DFT results

According to revPBE, cubic RhCo3 (Pm-3m) (remark: doubtful: it includes the strain energy of another functional's geometry) has a formation energy per atom of 0.04 eV per atom.
At the PET-MAD-S 1.6 (machine-learned potential) level, TiSi4C5 (Imm2) shows a formation energy per atom of -0.28 eV per atom.
According to TPSS, trigonal FeCoPd (P3m1) (remark: doubtful: it includes the strain energy of another functional's geometry) has a formation energy per atom of 0.09 eV per atom.
According to r2SCAN+rVV10, Ge2Sb2STe4 (R3m) (remark: doubtful: it includes the strain energy of another functional's geometry) has a formation energy per atom of -0.08 eV per atom.
According to DFT-PBEsol, tetragonal BaMgPCl (P4/nmm) has a formation energy per atom of -1.30 eV per atom.
According to DFT (LDA), rhombohedral H2TaSbS6 (R3) (remark: doubtful: it relaxed to a cell whose proportions differ from the given one's by over 8%) has a formation energy per atom of -0.36 eV per atom.
According to MACE-MPA-0 (machine-learned potential), orthorhombic MnFe2CoPd8 (Pmm2) has a formation energy per atom of -0.11 eV per atom.
At the DFT (LDA) level, a 2D slab of NbWMoS6 shows a formation energy per atom of -1.08 eV per atom.